Calculated properties

ωB97X-D3(BJ) gives the formation of RuH(CH2CHCH2)2(CH3O) from Ru(CH2CHCH2)2 and CH3OH by gas-phase oxidative addition a Ru partial charge in the first reactant (Hirshfeld scheme) of 0.36 e, a R_O–H (reacting bond in reactant 2) of 0.96 Å, a MBO of the reacting O–H bond in reactant 2 of 0.98 and a Hirshfeld atomic charge q(O) in the second reactant of -0.26 e. harmonic transition-state theory on r2SCAN+rVV10//rev-vdW-DF2 predicts that the reaction MoCp2Cl2* → Mo(cyclo[CCHCHCHCH])CpCl2* + H* on Mo(110) precovered with 1.7 (Cp) per nm² (1.75 nm² surface supercell) (remark: the same calculation in rev-vdW-DF2 missed its lab check on clean surfaces' barriers; an adsorbed state may be short-lived; the barrier may be too low, as DFT didn't follow the whole path; may be too fast, as any rise to the separated fragments isn't counted) has a log10 of the forward rate constant in s⁻¹ at 200 °C of 9.3, a log10 of the forward rate constant in s⁻¹ at 300 °C of 9.9 and a log10 of the forward rate constant in s⁻¹ at 400 °C of 10.4. r2SCAN on r2SCAN+rVV10 geometries predicts that a free-standing (0001) film of 4 cation layers cut from hexagonal (P-3m1) La2O3 (indexed on a 3.9 × 3.9 × 6.1 Å cell, 2×2 cell, with 3 × (O replaced by 2 F) on each face per 53 Å² cell) (remark: not checked against measurements; the film left that phase as it relaxed, and what it became depends on the search; the phase may yet survive in DFT) has a surface excess energy per unit area, averaged over the top and bottom surfaces and referenced to the crystal and free HF and H2O at 0 K of -1.916 J/m2, an energy relative to the bulk hexagonal (P-3m1) phase and free HF and H2O at 0 K of -798.7 meV per cation, a reaction energy relative to the bare film per O replaced by 2 F, consuming HF and releasing H2O (negative if favorable) of -3.010 eV and an absolute electrostatic potential energy difference between the vacuum regions on either side of the slab of 0.00 eV. DFT (PBEsol) gives a single tin adatom at the B-type step edge, with its triangular microfacet, on copper (111) (remark: the same calculation in r2SCAN+rVV10 missed its lab check on metal adatoms) an adatom binding energy at the foot of the step, relative to the free atom (negative if bound) of -4.513 eV. r2SCAN+rVV10 gives individual Ta atom on a free-standing 1H-MoTe2 monolayer in which O occupies one Te site of the upper Te plane (remark: not checked against measurements; the top is a crossing of two electronic states; the path crosses beside the opening) an energy barrier for passing through the monolayer from its lowest-energy site of 4.72 eV. hybrid DFT (HSE06) predicts that the complex formed by a vacant Ga site and a Mn substitutional on Ga (Va_Ga–Mn_Ga) in wurtzite GaN (lowest-energy configuration for each charge state) (remark: the spin is unsure; not checked against measurements) has a lowest principal value of the elastic dipole tensor for q = +1, EF = E_VBM (positive = expansive) of -1.4 eV, an intermediate principal value of the elastic dipole tensor (positive = expansive) for charge state +1, Fermi level at the VBM of 1.4 eV and a maximum principal elastic dipole, charge +1, EF − E_VBM = 0 (positive for expansion) of 5.9 eV. hybrid DFT (HSE06) gives a Si dangling bond (backed by three Si) with added OH near the interface of HfSiO4 on Si(001) (0.7 Å into the Si from interface 1, the upper (001) face of Si against HfSiO4) (remark: one site in one model; the site was built around H, so may be tight; a lower structure may be missing; its depth differs with its charge; not checked against measurements) a passivation reaction energy (negative = exothermic) with O2 and H2 molecules as reservoirs, EF at mid-gap of Si of -4.10 eV and an E(products) − E(reactants) for passivation by H2O yielding 1/2 H2, with εF at silicon midgap of -1.49 eV. ωB97M-V/SMD//B3LYP-D4 predicts that the second transition state for cleavage of the Mo–O bond in the MoO3 cluster model MoO2(OH)-OMoO2OH by H2PO4⁻ in water (3 further explicit waters, etchant at 1 mol/L, a path on which the metal first binds the new group; at this point: H transfer) has a Wiberg bond index (WBI) for the Mo-O bond to the departing group of 0.27, a net atomic charge of the molybdenum centre from intrinsic atomic orbitals of 1.89 e and an IAO charge q(O) of the leaving atom of -0.87 e. DFT (r2SCAN) gives a Ga atom (bonded to 4 O; 3.16 Å from the defect) at an O vacancy (charge 0; the missing O was bonded to 2 Ga and 1 Zn; nearest metals Ga at 1.6 Å, Ga at 1.6 Å, Zn at 2.3 Å, Ga at 2.9 Å and Ga at 3.2 Å) in Ga-Zn-O in the amorphous phase (Ga:Zn at. ratio 5:1) (remark: not checked against measurements; a learned potential made the glass; with the core hole its sign may differ) a Ga 1s binding energy shift without final-state effects, relative to the Ga average in the defect-free film of 0.08 eV and a Ga 1s binding energy shift without final-state effects, relative to the same atom in the absence of the defect of -0.03 eV. DFT (PBEsol) gives diffusion of the pair of substitutional C and a vacancy on Si sites in bulk tetragonal MoSi2 (remark: the same calculation in r2SCAN missed its lab check) a migration energy of 1.55 eV. hybrid DFT (HSE06) predicts that the complex formed by a Ga substitutional on Zr and a Ga substitutional on Zr (Ga_Zr–Ga_Zr) in monoclinic ZrO2 (charge -1, spin 1/2, about C1 symmetry, nucleus: O with 1 Ga at 1.98 Å and 1 Zr at 2.20 Å, with the most spin) (remark: this charge is never the stable one) has a net p-electron spin within the atom's projector augmented-wave sphere of 0.664 electrons. r2SCAN+rVV10 gives the reaction Mg(NMe3)* + 2 F* → Mg vacancy + MgF2(NMe3)(g) at a top Mg atom (originally bonded to 5 F) on MgF2 surface with (110) orientation (surface unit cell of 1.58 nm²) (remark: not checked against measurements) a desorption energy of the volatile etch product of 6.25 eV. optB88-vdW//rev-vdW-DF2 predicts that the SiF4 adsorbate on a Si/Ti-terminated (131) slab of C54-type TiSi2 (bulk axes a < b < c) (remark: the same calculation in rev-vdW-DF2 missed its lab check) has an adsorption energy E_ads (negative = bound) of -0.60 eV and a formation energy taking HF(g), SiH4(g) and H2(g) as reference states of -5.96 eV. HSE06 on r2SCAN+rVV10 geometries predicts that wurtzite ZnO with Li on 4.17% of the cation sites and compensating vacancies on 2.08% of the O sites (stress-free, one quasi-random Zn46Li2O47 cell) (remark: this method missed its lab check) has a calculated band-gap energy (counting any defect levels) of 2.51 eV. B3LYP-D4/C-PCM predicts that the second intermediate in the aqueous oxidation of the Si-Si bond of Si(SiH3)F2-SiH3 (a cluster model of silicon) by HO2⁻ (1 further explicit water, etchant at 1 mol/L, multistep oxidation; at this point: with the bond whole) has a Si(central)–Si(leaving) bond length of 2.372 Å. rev-vdW-DF2 gives SiH2CH3 adsorbed on the CO-precovered (8.6 nm⁻²), Ni/Si-terminated NiSi(111) surface (1.16 nm² surface supercell) (remark: the surface itself rearranges; the layer rearranges into a higher form than its reference, and a lower one may exist) a Bader charge on the adsorbate (net) of 0.29 e, an adsorption-induced work function shift Δφ of -0.20 eV and an ω_max of the adsorbate (harmonic) of 3050 cm⁻¹. r2SCAN+rVV10 gives free-standing monolayer 1H-MoS2 at 6% biaxial tension with two S vacancies, one in each face and as close as possible, plus one adsorbed Na atom (at its final position after adsorption) (remark: this method missed its lab check) a normal distance to the central plane of the 2D layer of 2.75 Å. rev-vdW-DF2 gives the band of the C-C stretch of CH3 bonded to C (mixed with the rock of CH3 bonded to C; antisymmetric N-C stretch of CH2 bonded to C and N; the higher in wavenumber of 2 such; one mode per cell) at the reacting site before the step O-SiH2(NEt2)* + H2O → O-SiH2(OH)* + HNEt2 (earlier: SiH2(NEt2)2 binds at O-H and loses NEt2 as HNEt2) on amorphous InGaZnO4 with 6.9 OH per nm² (1.2 nm² cell) (remark: such values missed their lab check in r2SCAN+rVV10; one small patch, and a learned potential made the glass) a vibrational frequency in the harmonic approximation of 1045 cm⁻¹. RPBE//rev-vdW-DF2 predicts that the reaction Ru(CH2CHCHCH2)(PhEt)* → Ru(CH2CHCHCH2)* + PhEt* on Ru(0001) precovered with 5.0 O per nm² (1.59 nm² cell, PhEt: ethylbenzene) (remark: a pose with a barely broken bond is lower; an adsorbed state may be short-lived; the reactant is unbound in this method, so this means little) has an activation energy (Ea) relative to the adsorbed reactant state of 0.06 eV. PBEsol ΔSCF on r2SCAN+rVV10 geometries predicts that a surface Hf atom (bonded to 4 O and 3 Cl, and to O of the adsorbate; 1.9 Å below the adsorbate-free surface's top heavy atom) beside intact adsorbed HCOOH on chlorine-terminated monoclinic HfO2(-111) (2.3 terminal Cl/nm², 6.9 bridging Cl/nm²) (adsorbed at a surface density of 0.76 × 10¹⁴ per cm²) (remark: its lab check passed, but had no case like this; its calibration, in a metal, may not carry over; less sure for a transition metal in a compound) has an EB(Hf 4f7/2) (adsorbate-free surface E_vac = 0, calibrated to one experimental line) of 23.01 eV. r2SCAN+rVV10 predicts that the etch step (*Ge)(*GeH)2GeF + HF(g) + H2O(g) → (*GeH)2GeF2 + *GeH + H2O(g) (HF breaking the Ge-Ge back bond, with H2O as the proton's relay) on hydrogen-terminated germanium (110) with one Ge-H bond per top-layer atom (1.36 nm² supercell) (remark: this method missed its lab check on barriers; a higher saddle may lie on the way; a lower path may exist) has an activation energy Ea with respect to the adsorbed reactant state of 1.85 eV, a ΔETS vs. isolated reactants of 0.90 eV and a reverse activation energy relative to the adsorbed products of 1.06 eV. RPBE//rev-vdW-DF2 gives CH3CH(CH3)OH* decomposition to CH3CH(CH2)OH* and H* on the (111) face of iridium carrying 3.1 acetylacetonate groups per square nanometer (1.61 nm² cell, acac: acetylacetonate) (remark: the layer has a lower arrangement that the search missed; the layer rearranges into a higher form than its reference, and a lower one may exist; the search may have missed a lower arrangement of the layer; it binds differently on the clean surface; the clean surface's cell may differ in width) a ΔETS relative to the clean surface (gas-phase reference for both) of 1.89 eV. RPBE on rescaled r2SCAN geometries gives an isolated [100] wire in vacuum, 0.94 nm in diameter, of cubic Os1 Si1 (space group Pm-3m) (16 atoms per unit cell, composition Os8Si8) (remark: functionals differ widely on its moments; its moments gain little, and may vanish with more k-points) a DOS at EF of 0.788 states/(eV atom). ωB97M-V//ωB97X-D3(BJ) predicts that the gas-phase abstraction Rh(EtCp)(CO)2 + Cl → Rh(cyclo[C(CH2CH2)CHCHCHCH])(CO)2 + HCl (remark: this method missed its lab check on activation energies; the saddle lies below the separated products) has an enthalpic barrier at 298 K from infinitely separated reactants along the doublet reaction path of -15.0 kJ/mol.